1. BaCrS3 (space group P63/mmc), Al substituting for Cr, 1 in 6: HSE06 average DOS within approximately ±0.4 eV of the Fermi level 0.317 states/eV per atom, spin polarization near EF 59.46 %, total spin moment per cell 9.079 μ_B, maximum spin magnetic moment on a single atom 2.762 μ_B
2. SrPtAl6 (space group P4/mmm, No. 123), neutral interstitial strontium, supercell of 32 atoms: r2SCAN average DOS within approximately ±0.4 eV of the Fermi level 0.261 states/eV per atom
3. In5N2PAs2 (space group R3m): LDA (remark: doubtful: it includes the strain energy of another functional's geometry) E_form -0.01 eV/atom
4. RhPd7 (space group Fm-3m, No. 225), copper-on-rhodium substitution, substituted fraction x = 1/4: HSEsol (remark: doubtful) total spin moment per cell 18.28 μ_B
5. Ag5Cu (space group P-3m1, No. 164), platinum-on-copper substitution, substituted fraction x = 1/4: TM (remark: doubtful: it includes the strain energy of another functional's geometry) substitutional energy -0.46 eV
6. CsScCdBr6 (space group P312), (11-20) surface, 7.0 Å film: HSE06 ionisation energy 7.85 eV
7. In3Ga2Te3Se2 (space group I4/mmm), (100) surface, 4.2 Å film: PBEsol workfunction 4.66 eV
8. Sc2MnCo2Al (space group C2/m, No. 12): optB86b-vdW (remark: doubtful: it includes the strain energy of another functional's geometry) excess enthalpy over a mechanical mixture of R-3m Sc2Mn3Al and R-3m Sc2Co3Al 2.028 meV/atom
9. Ba3PdPt2Mn3Ga3 (space group Cm, No. 8): HSE12s magnetic moment per atom 1.07 μB per atom
10. EuGa2Al2 (space group I4/mmm, No. 139), (1 0 0) facet, 6.3 Å thick film: HSE06 (remark: doubtful) spin polarization near EF -13.11 %
11. Ca5MgTe4S2 (space group C2/m): PBEsol theoretical bandgap 1.49 eV
12. Co3PtNi2 (space group P3m1, No. 156), (11-20) facet, 5.1 Å thick film: HSE06 (remark: doubtful: it includes the strain energy of another functional's geometry) surface energy per unit area 1.70 J m⁻²
13. RbCl2F (space group P4/mmm, No. 123), (1 1 0) facet, 16.8 Å thick film: WC theoretical Eg (direct) 2.104 eV
14. MgCu3Zn2 (space group P63/mmc, No. 194), (10-10) facet, 3.6 Å thick film: HSE06 (remark: doubtful: it includes the strain energy of another functional's geometry) surface energy per unit area 1.26 J m⁻²
15. Al4N2PAs (space group P3m1, No. 156), (11-20) facet, 5.3 Å thick film: HLE17 electron affinity 4.34 eV
16. Be2Sn2P3Bi (space group P1): r2SCAN cell volume per atom 22.2 Å³/atom